clean GaAs(111)B-2×2, reaction GaCl3(g) → GaCl2* + Cl* (dissociative adsorption) at two atoms of one trimer (bare As and bare As), 1.66 nm² cell / r²SCAN+rVV10 / TS distance between the Ga and As atoms that become bonded 2.90 angstrom / TS distance between the Cl and As atoms that become bonded 2.57 angstrom / d(Ga–Cl) at the TS (bond cleaved) 2.99 angstrom / lower bound on the TS imaginary frequency 110 cm-1